DFT results

We ran DFT-r2SCAN on erbium on the indium site in hexagonal InN and found that its nearest-neighbour distance dNN of Er (neighbour: N), charge 0 is 2.21 Å and its displacement of Er from the lattice site in charge state 0 is 0.02 Å.